{"compound": "CrFeNi2", "space_group": "P4/mmm", "method": "DFT (r2SCAN)", "absorptive part of the interband relative permittivity at 0.5 eV": 44, "absorptive part of the interband relative permittivity at 0.75 eV": 30, "absorptive part of the interband relative permittivity at 1 eV": 41, "absorptive part of the interband relative permittivity at 1.25 eV": 49, "absorptive part of the interband relative permittivity at 1.5 eV": 50, "absorptive part of the interband relative permittivity at 2 eV": 46}
{"compound": "HoMo3B7", "space_group": "Pnma", "method": "DFT (r2SCAN)", "absorptive part of the interband relative permittivity at 0.5 eV": 64, "absorptive part of the interband relative permittivity at 0.75 eV": 39, "absorptive part of the interband relative permittivity at 1 eV": 34, "absorptive part of the interband relative permittivity at 1.25 eV": 28, "absorptive part of the interband relative permittivity at 1.5 eV": 31, "absorptive part of the interband relative permittivity at 2 eV": 22}
{"compound": "V2NiB2", "space_group": "P4/mbm", "method": "DFT (r2SCAN)", "absorptive part of the interband relative permittivity at 3 eV": 20, "absorptive part of the interband relative permittivity at 5 eV": 7.9}
{"compound": "Sn5Te7", "space_group": "P-3m1", "method": "r2SCAN+rVV10", "absorptive part of the interband relative permittivity at 0.5 eV": 50, "absorptive part of the interband relative permittivity at 0.75 eV": 19, "absorptive part of the interband relative permittivity at 1 eV": 11, "absorptive part of the interband relative permittivity at 1.25 eV": 11, "absorptive part of the interband relative permittivity at 1.5 eV": 14, "absorptive part of the interband relative permittivity at 2 eV": 14}
{"compound": "Y4Pd12Si", "space_group": "Im-3m", "method": "DFT (r2SCAN)", "absorptive part of the interband relative permittivity at 0.5 eV": 30, "absorptive part of the interband relative permittivity at 0.75 eV": 27, "absorptive part of the interband relative permittivity at 1 eV": 36, "absorptive part of the interband relative permittivity at 1.25 eV": 39, "absorptive part of the interband relative permittivity at 1.5 eV": 22, "absorptive part of the interband relative permittivity at 2 eV": 24}
{"compound": "BaAg3Zn2", "space_group": "Cmcm", "method": "DFT (r2SCAN)", "absorptive part of the interband relative permittivity at 0.5 eV": 73, "absorptive part of the interband relative permittivity at 0.75 eV": 56, "absorptive part of the interband relative permittivity at 1 eV": 44, "absorptive part of the interband relative permittivity at 1.25 eV": 35, "absorptive part of the interband relative permittivity at 1.5 eV": 30, "absorptive part of the interband relative permittivity at 2 eV": 13}
{"compound": "YScPdPt", "space_group": "Amm2", "method": "DFT (r2SCAN)", "absorptive part of the interband relative permittivity at 3 eV": 11, "absorptive part of the interband relative permittivity at 5 eV": 8.2}
{"compound": "Ba2GaAl2", "space_group": "C2/m", "method": "DFT (r2SCAN)", "absorptive part of the interband relative permittivity at 3 eV": 11, "absorptive part of the interband relative permittivity at 5 eV": 5.0}
{"compound": "Hf2In", "space_group": "I4/mmm", "method": "DFT (r2SCAN)", "absorptive part of the interband relative permittivity at 0.5 eV": 16, "absorptive part of the interband relative permittivity at 0.75 eV": 17, "absorptive part of the interband relative permittivity at 1 eV": 18, "absorptive part of the interband relative permittivity at 1.25 eV": 22, "absorptive part of the interband relative permittivity at 1.5 eV": 22, "absorptive part of the interband relative permittivity at 2 eV": 25}
{"compound": "La5NSe4", "space_group": "I4/mmm", "method": "r2SCAN+rVV10", "absorptive part of the interband relative permittivity at 3 eV": 2.2, "absorptive part of the interband relative permittivity at 5 eV": 7.6}
{"compound": "SrNbGe3", "space_group": "P63/mmc", "method": "DFT (r2SCAN)", "absorptive part of the interband relative permittivity at 0.5 eV": 24, "absorptive part of the interband relative permittivity at 0.75 eV": 30, "absorptive part of the interband relative permittivity at 1 eV": 25, "absorptive part of the interband relative permittivity at 1.25 eV": 18, "absorptive part of the interband relative permittivity at 1.5 eV": 25, "absorptive part of the interband relative permittivity at 2 eV": 21}
{"compound": "TmPtIn", "space_group": "P-62m", "method": "DFT (r2SCAN)", "absorptive part of the interband relative permittivity at 0.5 eV": 36, "absorptive part of the interband relative permittivity at 0.75 eV": 24, "absorptive part of the interband relative permittivity at 1 eV": 24, "absorptive part of the interband relative permittivity at 1.25 eV": 20, "absorptive part of the interband relative permittivity at 1.5 eV": 20, "absorptive part of the interband relative permittivity at 2 eV": 17}